DFT results

| Compound | Space group | Case | experiment | Theory | Computed minimum direct energy gap [eV] |
|---|---|---|---|---|---|
| cassiterite (tin(IV) oxide) | - | (100) facet, 9.7 Å thick film | SnO2 (P42/mnm): band gap = 3.6 eV (n-type) | HSE06@PBE | 2.924 |
| WSeTe | P-3m1 | sheet, 4 layers | - | SCAN | 1.484 |